{"compound": "As2 Cu1 Fe2 H2 O10", "space_group": "P1̄, no. 2", "system": "neutral Cu interstitial, 34-atom cell, μ_i = μ_i(pure element)", "method": "vdW-DF-cx", "remark": "not the ground state; doubtful: it includes the strain energy of another functional's geometry", "ΔE_f [eV]": 0.1}